First-principles data

| Compound | Symmetry | Functional | Remark | Highest phonon wavenumber at q = 0 (without LO–TO splitting) [cm^-1] |
|---|---|---|---|---|
| orthorhombic AlP3Si | Pnma, #62 | r²SCAN | without LO-TO splitting | 514 |
| chalcopyrite AlGaP2 | - | r²SCAN | without LO-TO splitting | 445 |